First-principles data

Task: estimate the r²SCAN+rVV10 result for Br₅NdTb (P2₁/m, monoclinic).
Answer: first-neighbor distance r(Tb–Br) 2.86 Å and first-neighbor distance r(Nd–Br) 2.98 Å

Task: estimate the r²SCAN+rVV10 result for Cl₆HgKPa (P3̄1c, trigonal).
Answer: first-neighbor distance r(Pa–Cl) 2.56 Å, first-neighbor distance r(K–Cl) 3.20 Å and first-neighbor distance r(Hg–Cl) 3.38 Å

Task: estimate the r2SCAN result for Ge₂La₂OSc₂ (I4/mmm, tetragonal).
Answer: first-neighbor distance r(Sc–O) 2.16 Å, first-neighbor distance r(La–O) 2.85 Å and first-neighbor distance r(Sc–Ge) 2.93 Å

Q: What does r2SCAN give for Al₄ScY₃ (P4/mmm, tetragonal)?
A: The first-neighbor distance r(Sc–Al) is 2.93 Å and the first-neighbor distance r(Y–Al) is 3.11 Å.